DFT results

r²SCAN+rVV10 shifted to the HSE06 gap predicts that PuKRbBr6 (space group P-31c, No. 163) has a refractive index at 589 nm (across c) of 1.85 and a refractive index at 589 nm (along c) of 1.83.

r²SCAN shifted to the HSE06 gap gives ZrMgLa2O6 (space group R-3, No. 148) a refractive index at 589 nm (across c) of 2.09 and a refractive index at 589 nm (along c) of 2.01.

r²SCAN+rVV10 shifted to the HSE06 gap gives AcKTeSe (space group R3m, No. 160) a refractive index at 589 nm (across c) of 2.49 and a refractive index at 589 nm (along c) of 2.33.

r²SCAN+rVV10 shifted to the HSE06 gap predicts that UBiLiS4 (space group Imma, No. 74) has a refractive index at 589 nm (along a) of 2.63, a refractive index at 589 nm (along b) of 2.47 and a refractive index at 589 nm (along c) of 2.51.

r²SCAN+rVV10 shifted to the HSE06 gap predicts that Al2MnPo4 (space group I-42m, No. 121) has a refractive index at 589 nm (across c) of 3.32 and a refractive index at 589 nm (along c) of 3.65.

r²SCAN shifted to the HSE06 gap gives CdAg2GeS4 (space group I-42m, No. 121) a refractive index at 589 nm (across c) of 2.62 and a refractive index at 589 nm (along c) of 2.87.

r²SCAN+rVV10 shifted to the HSE06 gap predicts that (H3O)C2O2Cl2F·5H2O (space group P-1, No. 2) has a refractive index at 589 nm (at 41° from b) of 1.50, a refractive index at 589 nm (at 53° from b) of 1.51 and a refractive index at 589 nm (at 19° from a) of 1.58.

r²SCAN shifted to the HSE06 gap+SOC gives GaIn2BiS6 (space group P21/m, No. 11) a refractive index at 589 nm (at 4° from c) of 2.97, a refractive index at 589 nm (nearly perpendicular to the bc plane) of 3.02 and a refractive index at 589 nm (along b) of 3.12.

r²SCAN shifted to the HSE06 gap predicts that cadmium(II) chromate (space group C2/m, No. 12) has a refractive index at 589 nm (at 31° from a) of 2.14, a refractive index at 589 nm (along b) of 2.18 and a refractive index at 589 nm (at 43° from c) of 2.20.

r²SCAN+rVV10 shifted to the HSE06 gap gives C2H3CuN4 (space group P21/c) a refractive index at 589 nm (nearly perpendicular to the bc plane) of 1.74, a refractive index at 589 nm (at 6° from c) of 2.02 and a refractive index at 589 nm (along b) of 2.03.

r²SCAN shifted to the HSE06 gap predicts that Cu2BiKS3 (space group P-1, No. 2) has a refractive index at 589 nm (at 15° from b) of 3.09, a refractive index at 589 nm (at 14° from a) of 3.71 and a refractive index at 589 nm (nearly perpendicular to the ab plane) of 4.08.

r²SCAN+rVV10 shifted to the HSE06 gap gives Ba2Tl2S3 (space group C2/m, No. 12) a refractive index at 589 nm (along b) of 2.84, a refractive index at 589 nm (perpendicular to the ab plane) of 3.07 and a refractive index at 589 nm (along a) of 3.20.

r²SCAN+rVV10 shifted to the HSE06 gap gives Cs2HoLuS4 (space group P-3m1) a refractive index at 589 nm (across c) of 2.30 and a refractive index at 589 nm (along c) of 2.25.

r²SCAN shifted to the HSE06 gap predicts that FeAcN3 (space group C2/m, No. 12) has a refractive index at 589 nm (along b) of 2.78, a refractive index at 589 nm (at 13° from a) of 3.26 and a refractive index at 589 nm (at 22° from c) of 4.41.

r²SCAN+rVV10 shifted to the HSE06 gap gives YAg2CsCl6 (space group R3, No. 146) a refractive index at 589 nm (across c) of 1.84 and a refractive index at 589 nm (along c) of 1.86.

r²SCAN+rVV10 shifted to the HSE06 gap gives ThH2Br2 (space group R-3m) a refractive index at 589 nm (across c) of 2.31 and a refractive index at 589 nm (along c) of 2.21.

r²SCAN shifted to the HSE06 gap+SOC predicts that CuBiCaSe3 (space group P21/m, No. 11) has a refractive index at 589 nm (nearly perpendicular to the bc plane) of 3.81, a refractive index at 589 nm (along b) of 3.83 and a refractive index at 589 nm (at 5° from c) of 4.18.

r²SCAN shifted to the HSE06 gap gives Tl2PdF6 (space group P-3m1) a refractive index at 589 nm (across c) of 2.13 and a refractive index at 589 nm (along c) of 2.23.

r²SCAN+rVV10 shifted to the HSE06 gap predicts that CaPuI6 (space group R-3) has a refractive index at 589 nm (across c) of 2.10 and a refractive index at 589 nm (along c) of 1.63.

r²SCAN+rVV10 shifted to the HSE06 gap predicts that Fr4HgAs2 (space group R-3m) has a refractive index at 589 nm (across c) of 2.96 and a refractive index at 589 nm (along c) of 3.66.

r²SCAN+U shifted to the HSE06 gap predicts that Fe3Ba2O8 (space group P-1, No. 2) has a refractive index at 589 nm (at 38° from c) of 2.19, a refractive index at 589 nm (at 46° from b) of 2.56 and a refractive index at 589 nm (at 33° from a) of 2.90.

r²SCAN shifted to the HSE06 gap predicts that GaNb3(PO4)6 (space group R3) has a refractive index at 589 nm (across c) of 1.82 and a refractive index at 589 nm (along c) of 1.81.

r²SCAN+rVV10 shifted to the HSE06 gap predicts that C6H4CuN6O4 (space group C2/m) has a refractive index at 589 nm (at 24° from a) of 1.67, a refractive index at 589 nm (at 41° from c) of 1.81 and a refractive index at 589 nm (along b) of 1.92.

r²SCAN+U shifted to the HSE06 gap predicts that MnNa4TeO6 (space group C2, No. 5) has a refractive index at 589 nm (perpendicular to the ab plane) of 1.76, a refractive index at 589 nm (along b) of 1.79 and a refractive index at 589 nm (along a) of 1.80.